Simulation summary

Formula; Space group; Case; Theory; Result; measured
tetragonal silicon(IV) sulfide; -; ISPIN = 1; r2SCAN+rVV10; "mass density 2.35 g cm⁻³; cohesive energy (E_coh) 4.40 eV per atom"; "SiS2 (Ibam): cohesive energy = 4.21 eV per atom (heats of formation); SiS2 (orthorhombic, Ibam): density = 2.02 g/cm³"
BeTi₃O (131) surface; Cmcm, orthorhombic; -; DFT-r2SCAN; surface formation energy 2.24 J/m^2; -